[r2SCAN+rVV10 with HSE06 band edges] Ir(110) [Fm-3m] on NdRhO3(100) [Pnma] (remark: this method failed a lab check: a barrier's change between two metals on one substrate; 4f levels left out): φ_Bn = 1.13 eV, φ_Bp = 1.13 eV
[r2SCAN with HSE06 band edges] film of ErAs on H-terminated diamond(111) (remark: this method failed its lab check; 4f levels left out): φ_Bn = 1.94 eV, φ_Bp = 3.36 eV
[r2SCAN+rVV10 with HSE06 band edges] PbWO4(101)–Sn(100) interface: φ_Bn = 1.86 eV
[r2SCAN with HSE06 band edges] film of Hf2Si on diamond(111) (remark: this method failed its lab check): φ_Bn = 4.10 eV, φ_Bp = 1.20 eV
[r2SCAN with HSE06 band edges] Sr on AlSb(001) (remark: this method failed a lab check: a barrier's change between two contacts on one III–V crystal; this method failed a lab check: a barrier's change between two nitrides or other such compounds on Si or Ge): φ_Bn = 0.35 eV, φ_Bp = 1.22 eV
[r2SCAN+rVV10 with HSE06 band edges] LaAlO3(10−10)–Pt(001) interface: φ_Bn = 2.92 eV
[r2SCAN+rVV10 with HSE06 band edges] PdHg(111) [P4/mmm] on CaO(100) [Fm-3m] (remark: this method failed a lab check: a barrier's change between two metals on one substrate): φ_Bn = 2.93 eV, φ_Bp = 2.39 eV
[r2SCAN with HSE06 band edges] film of TiC on GaAs(110) (remark: this method failed a lab check: a barrier's change between two contacts on one III–V crystal; this method failed a lab check: a barrier's change between two nitrides or other such compounds on Si or Ge): φ_Bn = 0.35 eV, φ_Bp = 0.88 eV
[r2SCAN with HSE06 band edges] film of Zr5Si3 on Si(110), with Hf segregated at the interface (remark: this method failed its lab check): φ_Bn = 0.30 eV, φ_Bp = 0.82 eV
[r2SCAN with HSE06 band edges] film of AuPb2 on GaN(0001) (remark: this method failed its lab check): φ_Bn = 0.60 eV, φ_Bp = 2.55 eV
[r2SCAN+rVV10 with HSE06 band edges] Pm-3n Mo3Ga(100) on P42/mnm MnF2(100) (remark: this method failed a lab check: a barrier's change between two metals on one substrate): φ_Bn = 2.73 eV, φ_Bp = 2.09 eV
[r2SCAN+rVV10 with HSE06 band edges] NbN(10-10) [P-6m2] on GeO2(100) [P4_2/mnm] (remark: this method failed a lab check: a barrier's change between two metals on one substrate): φ_Bn = 1.00 eV, φ_Bp = 2.75 eV
[r2SCAN+rVV10 with HSE06 band edges] CaO(110)–Cu(111) interface: φ_Bn = 2.20 eV
[r2SCAN+rVV10 with HSE06 band edges] Cu(001) on ThO2(111) (fluorite structure): φ_Bn = 2.44 eV
[r2SCAN with HSE06 band edges] film of TaSi2 on Si(111), with As segregated at the interface (remark: this method failed its lab check): φ_Bn = 0.41 eV, φ_Bp = 0.71 eV
[r2SCAN with HSE06 band edges] TiC on AlN(10-10) (remark: this method failed its lab check): φ_Bn = 2.13 eV, φ_Bp = 3.48 eV
[r2SCAN+rVV10 with HSE06 band edges] W(111) contact to single-layer phosphorene (remark: the sheet didn't stay whole; this method failed a lab check: a barrier's change between two contacts, against spectra): φ_Bn = 0.844 eV, φ_Bp = 0.673 eV
[r2SCAN with HSE06 band edges] film of CoSi2 on Si(111), with W segregated at the interface (remark: this method failed its lab check): φ_Bn = 0.21 eV, φ_Bp = 0.91 eV
[r2SCAN+rVV10 with HSE06 band edges] YOF(0001)–V(110) interface: φ_Bn = 2.35 eV
[r2SCAN+rVV10 with HSE06 band edges] Pm-3m SrHg(110) on Pmc21 AlGaN2(100) [wurtzite (11-20)] (remark: this method failed a lab check: a barrier's change between two metals on one substrate): φ_Bn = 1.66 eV, φ_Bp = 2.72 eV
[r2SCAN with hybrid band edges] interface between amorphous Ga2O3 and Ge (remark: a learned potential made the glass; this method failed its lab check): conduction band offset (barrier for electrons) = 0.398 eV, valence band offset (barrier for holes) = 3.67 eV
[r2SCAN with HSE06 band edges] film of Pt3Si on GaN(0001) (remark: this method failed its lab check): φ_Bn = 1.57 eV, φ_Bp = 1.58 eV
[r2SCAN with hybrid band edges] amorphous Zr0.9Hf0.1O1.71N0.19 on AlGaAs2 (remark: a learned potential made the glass; this method failed its lab check): conduction band offset (barrier for electrons) = 0.636 eV, valence band offset (barrier for holes) = 2.348 eV
[r2SCAN+rVV10 with HSE06 band edges] GaPO4(01−12)–CuAu(101) interface: φ_Bn = 2.67 eV